Simulation summary

When Pt2Cu2Ga [R-3m] is calculated with WC (remark: doubtful: it includes the strain energy of another functional's geometry), the formation energy per atom is -0.1 eV/atom. We ran PBEsol on Hg2CdMgS4 [P3m1, #156] and found that its formation energy per atom is -0.6 eV/atom. We ran PET-OMat-S (machine-learned potential) on Rh2FeSe4 [P-1, #2] and found that its formation energy per atom is -0.3 eV/atom. We ran r²SCAN on AuCs5AsP [R-3m, #166] (R-3m site ordering, fraction of unlike pairs = 0%) and found that its formation energy per atom is -0.5 eV/atom. We ran r2SCAN+D3(BJ) on Bi2Sb2Se3Te3 [R3m, #160] (R3m site ordering, fraction of unlike pairs = 0%) and found that its formation energy per atom is -0.3 eV/atom. When In5AuSb6 [C222] is calculated with WC (remark: doubtful: it includes the strain energy of another functional's geometry), the formation energy per atom is 0.0 eV/atom. We ran PET-OMat-S (machine-learned potential) on TaZr2C2 [C2/c, #15] and found that its formation energy per atom is -0.8 eV/atom. We ran PBEsol on CoCeAs2 [P4/nmm, #129] and found that its formation energy per atom is -0.9 eV/atom. When SrIn2S4 (strontium thioindate) [I422, #97] is calculated with PBEsol, the formation energy per atom is -1.0 eV/atom. When rhombohedral CuLaO3 is calculated with SevenNet-l3i5 (machine-learned potential), the formation energy per atom is -2.0 eV/atom. When CuCNS [P63mc] is calculated with LDA, the formation energy per atom is 0.1 eV/atom. We ran r²SCAN on InMnF6 [R-3m, #166] and found that its formation energy per atom is -2.5 eV/atom.